{"formula": "Zr2Ni3Pd3", "sg": "P3m1", "xc": "r2SCAN", "ρ [g/cc]": 9.69, "energy above the lowest-energy combination of other phases [meV atom⁻¹]": 43, "cohesive energy of the solid [eV/atom]": 5.31, "Fermi-level density of states [per eV per atom]": 0.18}
{"formula": "Sr15SnW8O40", "sg": "P1", "xc": "r2SCANh", "calculated band gap including spin-orbit coupling [eV]": 3.29, "ρ [g/cc]": 6.64, "energy above the lowest-energy combination of other phases [meV atom⁻¹]": 29}
{"formula": "CuTaO3", "sg": "C2/m", "case": "(110) surface, on: cation", "xc": "r2SCAN", "H2O adsorption energy (ΔE_ads) at a cationic metal or metalloid center [eV]": -0.81, "NH3 adsorption energy (ΔE_ads) at a cationic metal or metalloid center [eV]": -1.11, "relative energy of adsorption ΔEad(H2O) − ΔEad(NH3) at a surface metal or metalloid ion [eV]": 0.29}
{"formula": "potassium sulfocyanide", "sg": "Pbcm", "case": "(112) surface", "xc": "r2SCAN", "VBM depth below vacuum [eV]": 5.62}
{"formula": "Cs2Mg19Te20", "sg": "P-4m2", "xc": "r2SCAN+rVV10", "net spin moment [μB per atom]": 0.00}
{"formula": "Hf4Zr9N14", "sg": "P-3m1", "xc": "r2SCAN", "net spin moment [μB per atom]": 0.00}
{"formula": "LiBaSr6Zn2Ti2N9", "sg": "P4/nmm", "xc": "r2SCAN", "volume [Å³/atom]": 17.6}
{"formula": "Ga2GeSe2", "sg": "P3m1", "xc": "HSE06", "calculated min. direct gap [eV]": 1.15, "calculated band gap including spin-orbit coupling [eV]": 1.04}